At the the RPA on the rivals' mixture (on r2SCAN's orbitals) level, TaVRe$_2$ [Fm-3m] shows a ΔE$_{RPA}$ relative to the competing phase mixture of 72 meV atom⁻¹. According to r2SCAN, for the best-conducting or the mean polarisation, La3ZnN2 [P63/mmc] (wavelength: 633, thickness: 10) (remark: above a zero of ε1 at 1.06 eV that is too damped to count) has a ħω_p of the lowest plasmon (most conductive polarisation or polarisation average) of 11.65 eV. According to the Bethe-Salpeter equation (on r2SCAN's bands, from G0W0's gap), HfTiSn$_2$O$_6$ [R3m] (gap: G0W0) has a computed optical gap (first bright exciton, based on the G₀W₀ band gap) of 3.31 eV. At the r2SCAN level, the (0001) surface of Na2Ta3S6 [R32] (another cut) shows a surface formation energy of 0.8 J m-2. According to HSE06, Ti$_2$PoO$_6$ [Pbcn] has a computed smallest valence-to-conduction band separation at the same k-point of 4.04 eV, a computed SOC-corrected band gap of 3.21 eV, a crystal density of 6.56 g cm⁻³ and an energy above the convex hull of competing phases of 20 meV atom⁻¹. At the r2SCAN+rVV10 level, nitrosonium hexafluorophosphate ((NO)(PF$_6$)) [P2$_1$3] shows a mean atomic volume of 12 Å³/atom. According to r2SCAN, CaPd [Cmcm] (spin-orbit: if heavy) has a minimum over directions of the phonon-limited resistivity ρ at 300 K (r2SCAN, with SOC correction if any) of 10.52 uOhm cm, a ρ$_{max}$/ρ$_{min}$ over directions (r2SCAN, SOC-corrected where applicable) of 2.33, a ρ$_{ph}$(77 K) from Ziman's formula (r2SCAN, with any SOC correction) of 3.07 uOhm cm, a phonon-limited TCR at 300 K (r2SCAN, including any SOC correction) of 0.349 % per K, a τ$_{Drude}$ (300 K, r2SCAN, SOC-corrected where applicable) of 33.5 fs and an unscreened free-carrier plasma energy (r2SCAN meta-GGA, any SOC correction included) of 3.06 eV. At the the Boltzmann equation for a metal (r2SCAN, scaled by Ziman's formula, with PBEsol's spin-orbit correction) level, B2 HfRu [Pm-3m] (spin-orbit: if heavy) shows a ρ$_{ph}$(77 K) from Ziman's formula (r2SCAN, with any SOC correction) of 0.81 uOhm cm. At the Boltzmann equation in PET-MAD, on a structure that the potential relaxed and DFT didn't level, PbGa$_2$Te$_4$ [I4] (temperature: 300) shows a mean LTC at 300 K (phonon Boltzmann equation, machine-learned force field) of 1.07 W/m·K, a κ$_{ph}$ at 300 K along the most thermally conductive direction, from the BTE using a machine learning potential (MLP) of 1.61 W/m·K, a lowest directional lattice thermal conductivity at 300 K from the Boltzmann transport equation with a machine-learning interatomic potential of 0.81 W/m·K, a ratio of maximum to minimum directional lattice thermal conductivity at 300 K from the Boltzmann transport equation with a machine learning interatomic potential of 2.00, an average lattice thermal conductivity without isotope scattering at 300 K from the Boltzmann transport equation with a machine-learned interatomic potential of 1.09 W/m·K and an average phonon linewidth as a percentage of frequency at 300 K from a BTE calculation with a machine learning potential (MLP) of 2.67 %. According to r2SCAN, LiSrS [P4/nmm] has a ΔE$_f$ of -1.6 eV atom⁻¹. At the r2SCAN+U level, Sn$_2$TaMoO$_6$ [Fm-3m] shows a crystal density of 7.60 g cm⁻³ and an energy above the convex hull of competing phases of 246 meV atom⁻¹. According to r2SCAN, calcium monocarbide (CaC) [Cmcm] has a crystal density of 1.92 g cm⁻³, an energy above the convex hull of competing phases of 42 meV atom⁻¹, a cohesive energy per atom of 5.04 eV atom⁻¹ and a N(E$_F$) of 0.22 per eV per atom.